When the reaction Ru(EtCp)* + H2 → RuH(EtCp)* + H* (with that H on an atom that held the fragment) on amorphous WO3 with 4.1 OH per nm² (a model of tungsten's native oxide), carrying the product of O-H* + Ru(EtCp)(NC4H4) → O-Ru(EtCp)* + pyrrole (A = 1.46 nm², P = 10 Pa) is calculated with transition-state theory on rev-vdW-DF2//r2SCAN+rVV10 (remark: not checked against measurements; includes a rearrangement of the surface; one patch of a glass that a learned potential made; the reference surface relaxed to a lower form), the activation energy of the reaction from the adsorbed state, from the local Arrhenius slope at 250 °C is 1.24 eV, the log10 of the first-order rate constant for reaction of the adsorbed species, in s⁻¹, at 250 °C is 1.1 and the log10(forward TOF / s⁻¹) at 250 °C, without the back reaction is -5.9.
We ran transition-state theory on r2SCAN+rVV10 on the reaction Ru(tmm)(CO)3 → Ru(tmm)(CO)2* + CO* (Ru(tmm)(CO)3 = tricarbonyl(trimethylenemethane)ruthenium) at a full inhibitor layer of aniline (bound by aniline → C6H6N* + ½ H2; 3.9 per nm²) on clean copper (100) surface (A = 1.01 nm², P = 10 Pa) (remark: not checked against measurements; a surface atom is drawn up, over an unknown barrier; from a constrained structure, not a true saddle; with estimated vibrations) and found that its activation energy of the reaction from the adsorbed state, from the local Arrhenius slope at 250 °C is 2.56 eV, its log10 of the frequency factor for reaction of the adsorbed molecule in s⁻¹ at 250 °C is 12.8, its log10 of the first-order rate constant for reaction of the adsorbed species, in s⁻¹, at 250 °C is -11.9, its lg(k_rev/s⁻¹), T = 250 °C is 11.2 and its log10(forward TOF / s⁻¹) at 250 °C, without the back reaction is -20.3.
We ran transition-state theory on HSE06-D3(BJ)//r2SCAN+rVV10 on the reaction N-H* + Ru(tmm)(CO)3 → N-Ru(CO)3(tmm·H)* (Ru(tmm)(CO)3 = tricarbonyl(trimethylenemethane)ruthenium) on α-cristobalite SiO2(101) with 4.9 NH2 per nm² (1.63 nm² cell, gas at 10 Pa) (remark: r2SCAN+rVV10 missed its lab check on sticking probabilities; a lower path may exist; the slab has a lower form; the surface is metastable, as it has a lower form; with estimated vibrations) and found that its activation energy of the reaction from the adsorbed state, from the local Arrhenius slope at 250 °C is 1.18 eV, its log10 of the first-order rate constant for reaction of the adsorbed species, in s⁻¹, at 250 °C is 1.0, its lg(k_rev/s⁻¹), T = 250 °C is 4.9 and its log10(forward TOF / s⁻¹) at 250 °C, without the back reaction is -7.0.
When the reaction Mo(CO)6 → Mo(CO)5* + CO* at a full inhibitor layer of bis(dimethylamino)dimethylsilane (bound by SiMe2(NMe2)2 → SiC6H17N2* + ½ H2; 2.0 per nm²) on clean molybdenum (110) surface (A = 1.54 nm², P = 10 Pa) is calculated with transition-state theory on r2SCAN+rVV10 (remark: not checked against measurements; from a constrained structure, not a true saddle; the inhibitors move aside, over an unknown barrier; the top may be a constrained point on the way into the layer; with estimated vibrations), the activation energy of the reaction from the adsorbed state, from the local Arrhenius slope at 250 °C is 0.66 eV, the log10 of the frequency factor for reaction of the adsorbed molecule in s⁻¹ at 250 °C is 9.4, the log10 of the first-order rate constant for reaction of the adsorbed species, in s⁻¹, at 250 °C is 3.0, the lg(k_rev/s⁻¹), T = 250 °C is -22.3 and the log10 of the reactive uptake coefficient at 250 °C is -9.5.
We ran transition-state theory on optB88-vdW//r2SCAN+rVV10 on the reaction Mo(PhEt)2 → Mo(PhEt)* + PhEt* (Mo(PhEt)2 = bis(ethylbenzene)molybdenum) on clean cobalt (0001) surface (A = 1.47 nm², P = 10 Pa) (remark: r2SCAN+rVV10 missed its lab check on sticking probabilities; from a constrained structure, not a true saddle; the adsorbed molecule has a nearly broken bond; with estimated vibrations) and found that its activation energy of the reaction from the adsorbed state, from the local Arrhenius slope at 250 °C is 0.07 eV and its log10 of the first-order rate constant for reaction of the adsorbed species, in s⁻¹, at 250 °C is 11.5.
We ran transition-state theory on ωB97M-V//r2SCAN+rVV10 on the reaction O-H* + Hf(NMe2)4 → O-Hf(NMe2)3* + HNMe2 (Hf(NMe2)4 = tetrakis(dimethylamido)hafnium) at a full inhibitor layer of HCOOH (bound by HCOOH + OH* → CHO2* + H2O; 6.7 per nm²), less one molecule per cell, on a-HfO2 slab with 6.7 surface OH per nm² (A = 1.19 nm², P = 10 Pa) (remark: not checked against measurements; a lower path may exist; an unconfirmed saddle; one patch of a glass that a learned potential made; other bonds change too; the inhibitors move aside, over an unknown barrier; with estimated vibrations) and found that its activation energy of the reaction from the adsorbed state, from the local Arrhenius slope at 250 °C is 0.17 eV, its log10 of the first-order rate constant for reaction of the adsorbed species, in s⁻¹, at 250 °C is 11.5, its lg(k_rev/s⁻¹), T = 250 °C is 9.3 and its log10 of the reactive uptake coefficient at 250 °C is -0.4.
When the reaction HfCp(NMe2)3 → C11H22HfN3* + H* (by C-H scission; HfCp(NMe2)3 = (cyclopentadienyl)tris(dimethylamido)hafnium) at a full inhibitor layer of octylphosphonic acid (bound by OctPO3H2 → PC8H18O3* + ½ H2; 5.7 per nm²) on clean ruthenium (0001) surface (A = 1.57 nm², P = 10 Pa) is calculated with transition-state theory on rev-vdW-DF2//r2SCAN+rVV10 (remark: not checked against measurements; a structure isn't fully relaxed; a surface atom is drawn up, over an unknown barrier; from a constrained structure, not a true saddle; with estimated vibrations), the activation energy of the reaction from the adsorbed state, from the local Arrhenius slope at 250 °C is 8.85 eV, the log10 of the first-order rate constant for reaction of the adsorbed species, in s⁻¹, at 250 °C is -76.9 and the log10 of the reactive uptake coefficient at 250 °C is -93.0.
When the reaction MoCl5 → MoCl4* + Cl* at a full inhibitor layer of benzoic acid (bound by PhCOOH → C7H5O2* + ½ H2; 5.6 per nm²) on bare TiN(100) (1.78 nm² cell, gas at 10 Pa) is calculated with transition-state theory on r2SCAN+rVV10 (remark: not checked against measurements; a surface atom is drawn up, over an unknown barrier; each molecule is taken to wait as the bound ion; from a constrained structure, not a true saddle; the adsorbed precursor is ionized, so this holds only at about one per cell; with estimated vibrations), the activation energy of the reaction from the adsorbed state, from the local Arrhenius slope at 400 °C is 5.83 eV, the log10 of the frequency factor for reaction of the adsorbed molecule in s⁻¹ at 400 °C is 10.8 and the log10 of the first-order rate constant for reaction of the adsorbed species, in s⁻¹, at 400 °C is -32.9.
We ran transition-state theory on ωB97M-V//r2SCAN+rVV10 on the reaction [C2H3O2]* + MoO2Cl2 → Cl* + [C2H3O2]MoO2Cl* at a full inhibitor layer of acetic acid (bound by AcOH + OH* → C2H3O2* + H2O; 4.1 per nm²) on amorphous MoO3 surface bearing 4.1 OH groups per square nanometer, a model of the native oxide on Mo metal (A = 1.46 nm², P = 10 Pa) (remark: not checked against measurements; a structure isn't fully relaxed; from a constrained structure, not a true saddle; one patch of a glass that a learned potential made; the reference layer relaxed to a lower form; with estimated vibrations) and found that its activation energy of the reaction from the adsorbed state, from the local Arrhenius slope at 400 °C is 0.75 eV, its log10 of the first-order rate constant for reaction of the adsorbed species, in s⁻¹, at 400 °C is 7.6, its lg(k_rev/s⁻¹), T = 400 °C is 5.9 and its log10(forward TOF / s⁻¹) at 400 °C, without the back reaction is -0.9.
When the reaction HfCl4 → HfCl3* + Cl* at a full inhibitor layer of 3-hexyne (bound by hexyne → C6H9* + ½ H2; 3.2 per nm²) on bare TaN(100) (cubic, distorted) (A = 1.54 nm², P = 10 Pa) is calculated with transition-state theory on r2SCAN+rVV10 (remark: not checked against measurements; from a constrained structure, not a true saddle; the ideal slab's distortion is peculiar to this cell; the inhibitors move aside, over an unknown barrier; with estimated vibrations), the activation energy of the reaction from the adsorbed state, from the local Arrhenius slope at 250 °C is 1.39 eV, the log10 of the frequency factor for reaction of the adsorbed molecule in s⁻¹ at 250 °C is 11.6, the log10 of the first-order rate constant for reaction of the adsorbed species, in s⁻¹, at 250 °C is -1.8, the lg(k_rev/s⁻¹), T = 250 °C is 7.5 and the log10(forward TOF / s⁻¹) at 250 °C, without the back reaction is -10.4.
We ran transition-state theory on rev-vdW-DF2//r2SCAN+rVV10 on the reaction O-H* + Hf(OtBu)4 → O-Hf(OtBu)3* + tBuOH (Hf(OtBu)4 = tetrakis(tert-butoxo)hafnium) on amorphous Si2N2O (1.7 NH2/nm², 3.4 OH/nm², 3.4 NH/nm²) (A = 1.18 nm², P = 10 Pa) (remark: this method missed its lab check on sticking probabilities; a lower, reacted state exists; crowded by its periodic images; its edge-sharing tetrahedra may be unusually reactive; one patch of a glass that a learned potential made; the slab has a lower form) and found that its activation energy of the reaction from the adsorbed state, from the local Arrhenius slope at 250 °C is 0.24 eV, its log10 of the first-order rate constant for reaction of the adsorbed species, in s⁻¹, at 250 °C is 10.3, its lg(k_rev/s⁻¹), T = 250 °C is 12.0 and its log10 of the reactive uptake coefficient at 250 °C is -3.2.
We ran transition-state theory on rev-vdW-DF2//r2SCAN+rVV10 on the reaction MoO2Cl2 → MoOCl2* + O* at a full inhibitor layer of butanethiol (bound by BuSH → C4H9S* + ½ H2; 6.1 per nm²), less one molecule per cell, on bare W(110) (1.48 nm² cell, gas at 10 Pa) (remark: not checked against measurements; from a constrained structure, not a true saddle; the adsorbed precursor is ionized, so this holds only at about one per cell; the rate leaves out the wait in a deeper state, so may be far too fast; the reference layer relaxed to a lower form; the top may be a constrained point on the way into the layer; with estimated vibrations) and found that its activation energy of the reaction from the adsorbed state, from the local Arrhenius slope at 400 °C is 0.37 eV and its log10 of the first-order rate constant for reaction of the adsorbed species, in s⁻¹, at 400 °C is 9.4.
When the reaction Ru(EtCp)2 → C14H17Ru* + H* (by C-H scission; Ru(EtCp)2 = bis(ethylcyclopentadienyl)ruthenium) at a full inhibitor layer of (dimethylamino)trimethylsilane (bound by SiMe3(NMe2) → SiC4H12N* + CH3*; 1.1 per nm²) on clean tungsten-terminated WC(0001) (A = 0.88 nm², P = 10 Pa) is calculated with transition-state theory on r2SCAN+rVV10 (remark: not checked against measurements; an unconfirmed saddle; crowded by its periodic images; with estimated vibrations), the activation energy of the reaction from the adsorbed state, from the local Arrhenius slope at 250 °C is 0.49 eV, the log10 of the frequency factor for reaction of the adsorbed molecule in s⁻¹ at 250 °C is 13.4 and the log10 of the first-order rate constant for reaction of the adsorbed species, in s⁻¹, at 250 °C is 8.7.
We ran transition-state theory on r2SCAN+rVV10 on the reaction Mo(NMe2)3* + H2 → MoH(NMe2)2* + HNMe2 on β-Si3N4(0001) with 6.0 OH and 6.0 NH per nm², carrying the product of O-H* + Mo(NMe2)4 → O-Mo(NMe2)3* + HNMe2 (1.50 nm² cell, gas at 10 Pa) (remark: not checked against measurements; a bond of the adsorbed molecule is much longer than in the gas; the precursor's own reaction is doubtful; the slab has a lower form) and found that its activation energy of the reaction from the adsorbed state, from the local Arrhenius slope at 250 °C is 1.07 eV, its log10 of the frequency factor for reaction of the adsorbed molecule in s⁻¹ at 250 °C is 13.5 and its log10 of the first-order rate constant for reaction of the adsorbed species, in s⁻¹, at 250 °C is 3.2.
When the reaction O-H* + Mo(cht)(CO)3 → O-Mo(CO)3(cht·H)* (Mo(cht)(CO)3 = tricarbonyl(cycloheptatriene)molybdenum) on hydroxylated m-ZrO2(-111), bridging OH coverage 4.5 nm⁻² (A = 1.33 nm², P = 10 Pa) is calculated with transition-state theory on optB88-vdW//r2SCAN+rVV10 (remark: r2SCAN+rVV10 missed its lab check on sticking probabilities; a lower, reacted state exists; includes a rearrangement of the surface), the activation energy of the reaction from the adsorbed state, from the local Arrhenius slope at 250 °C is 0.49 eV, the log10 of the first-order rate constant for reaction of the adsorbed species, in s⁻¹, at 250 °C is 7.5 and the log10(forward TOF / s⁻¹) at 250 °C, without the back reaction is 2.6.
When the reaction Mo(MeCp)(CO)(NO)* + H2 → Mo(MeCp)(CO)(NO)(H2) (which leaves the surface) on AlN(0001), with NH2 on three in four of the top Al atoms and NH3 on the rest, carrying the product of Mo(MeCp)(CO)2(NO) → Mo(MeCp)(CO)(NO)* + CO (A = 1.00 nm², P = 10 Pa) is calculated with transition-state theory on rev-vdW-DF2//r2SCAN+rVV10 (remark: not checked against measurements; the polar slab has an unscreened field), the activation energy of the reaction from the adsorbed state, from the local Arrhenius slope at 250 °C is 0.85 eV, the log10 of the first-order rate constant for reaction of the adsorbed species, in s⁻¹, at 250 °C is 3.0, the lg(k_rev/s⁻¹), T = 250 °C is 5.3 and the log10 of the reactive uptake coefficient at 250 °C is -9.4.
When the reaction Mo(CO)3(cht·H)* + H2 → Mo(CO)2(cht·H)(H2)* + CO on amorphous TiO2 with 4.1 OH per nm², carrying the product of O-H* + Mo(cht)(CO)3 → O-Mo(CO)3(cht·H)* (1.46 nm² cell, gas at 10 Pa) is calculated with transition-state theory on HSE06-D3(BJ)//r2SCAN+rVV10 (remark: not checked against measurements; a lower path may exist; one patch of a glass that a learned potential made; the ligand could probably leave far faster unaided), the activation energy of the reaction from the adsorbed state, from the local Arrhenius slope at 250 °C is 0.88 eV, the log10 of the first-order rate constant for reaction of the adsorbed species, in s⁻¹, at 250 °C is 8.8 and the log10 of the reactive uptake coefficient at 250 °C is -8.5.
When the reaction Si-H* + Ru(tmm)(CO)3 → Si-Ru(CO)3(tmm·H)* (Ru(tmm)(CO)3 = tricarbonyl(trimethylenemethane)ruthenium) at a full inhibitor layer of butanethiol (bound by BuSH + NH2* → C4H9S* + NH3; 3.4 per nm²) on Si(100)-(2×1):NH2,H (one pair per dimer, NH2 confined to one side of the dimer row) (A = 1.18 nm², P = 10 Pa) is calculated with transition-state theory on HSE06-D3(BJ)//r2SCAN+rVV10 (remark: not checked against measurements; an unconfirmed saddle; with estimated vibrations), the activation energy of the reaction from the adsorbed state, from the local Arrhenius slope at 250 °C is 1.86 eV, the log10 of the first-order rate constant for reaction of the adsorbed species, in s⁻¹, at 250 °C is -5.6, the lg(k_rev/s⁻¹), T = 250 °C is 0.7 and the log10(forward TOF / s⁻¹) at 250 °C, without the back reaction is -15.5.